- NbCo3, thin (0001)-oriented layer, approximately 14 Å thick: DFT-LDA work function Φ 4.86 eV
- ordered TiIn0.8Al0.2 (110) [P4/mmm, #123], 8.3 Å thin film: DFT (PBEsol) work function Φ 4.13 eV
- Rh2Au3Zn4 (10-10) [P-3m1, #164], 11.1 Å thin film: DFT (PBEsol) work function Φ 4.78 eV
- C54 TiSi2 [Fddd], (110) surface, 6.2 Å film: rMS-RPBEl work function Φ 4.78 eV; vs experiment: TiSi2 (Fddd): work function = 4 eV
- Co2AgAl (11-20) [P-6m2, #187], 4.0 Å thin film: HISS work function Φ 4.29 eV
- Au2AgZn (110) [P4/mmm, #123], 10.4 Å thin film: DFT (PBEsol) (remark: doubtful) work function Φ 4.67 eV
- TiMoSn [I4/mmm], (110) surface, 8.9 Å film: r2SCAN meta-GGA work function Φ 4.49 eV
- Y6P5As (010) [C2/m, #12], 11.9 Å thin film: DFT (PBEsol) work function Φ 3.73 eV
- Co2AsTe2 [P63/mmc, #194], two-dimensional structure, 1-layer slab: vdW-DF3-opt2 work function Φ 4.80 eV
- hexagonal GdPdAl (10-10), 6.2 Å thin film: optPBE-vdW work function Φ 3.06 eV
- Sc2RuZn2 [I4/mmm], (110) surface, 4.5 Å film: BEEF-vdW work function Φ 4.15 eV
- MnFeNi2 (11-20) [R3m, #160], 3.7 Å thin film: HSE06 hybrid DFT (remark: doubtful: the result may owe much to the strain of another method's geometry) work function Φ 3.54 eV